According to r²SCAN, YNi2Zn10 in Cmcm has a number of 4d electrons per yttrium atom in filled states of 2.9, an yttrium 4d band centre (filled states only, Fermi level at zero) of -2.31 eV, a number of 3d electrons per nickel atom in filled states of 9.1, a nickel 3d band centre (filled states only, Fermi level at zero) of -1.80 eV, a number of 3d electrons per zinc atom in filled states of 10 and a zinc 3d band centre (filled states only, Fermi level at zero) of -7.60 eV.
At the r2SCAN+rVV10 level, C₁₈H₁₀F₁₂I₂N₂ in P1̄ shows an incompressibility of 14 GPa.
According to r²SCAN, the 121Sb Mössbauer spectrum of Ti2SbP in R3m has a Sb isomer shift relative to InSb of 0.77 mm/s, a quadrupolar coupling constant at the Sb nucleus of 2.21 mm/s, a zz component of the Sb electric-field-gradient tensor in its principal axis system of -5.04 ×10²¹ V/m² and a ηQ(Sb) of 0.00.
At the r²SCAN level, ScZrNi4In2 in P-6m2 shows a number of 5s electrons per indium atom in filled states of 1.2, an indium 5s band centre (filled states only, Fermi level at zero) of -6.39 eV, a number of 5p electrons per indium atom in filled states of 2.5 and an indium 5p band centre (filled states only, Fermi level at zero) of -2.98 eV.
According to HSE06, C₆H₁₈Cl₄P₂Re in P2₁/c has a calculated electronic band gap of 2.58 eV.
At the r2SCAN+U level, CrNi₃O₁₆P₄ in Pm shows an enthalpy of formation of -1.95 eV per atom.
At the r2SCAN+U level, LiCoPdO4 in Imma shows a C44 of 89.7 GPa, a C55 of 84.5 GPa and a C66 of 53.5 GPa.
According to r²SCAN, Rb2RhBr2F4 in I4/mmm has a convex hull distance ΔE_hull of 44 meV per atom, a cohesive energy of 3.45 eV per atom and a theoretical density of 4.20 g/cm³.
At the r²SCAN level, the lanthanum rhodium silicide LaRh₂Si₂ in I4/mmm shows an ε2^inter(0.5 eV) of 37, an ε2^inter(0.75 eV) of 35, an ε2^inter(1 eV) of 27, an ε2^inter(1.25 eV) of 21, an ε2^inter(1.5 eV) of 18 and an ε2^inter(2 eV) of 15.
According to r2SCAN+U shifted to the HSE06 gap, 2H-strontium cobaltate has a real part of the refractive index at 589 nm with the electric field perpendicular to c of 2.42 and a refractive index n in the crystallographic c direction at λ = 589 nm of 2.82.
According to r²SCAN, IrB in P63/mmc has a bandgap calculated with spin–orbit coupling (SOC) of 0.00 eV.
According to r²SCAN, the strontium platinum aluminum phosphide Sr₂Pt₇AlP₃ in I4̄m2 has a volume-normalised absorption cross-section of a small spherical particle in water over 400–700 nm of 18 μm²/μm³ and a volume-normalised absorption cross-section of a small spherical particle in water over 700–1350 nm of 4.8 μm²/μm³.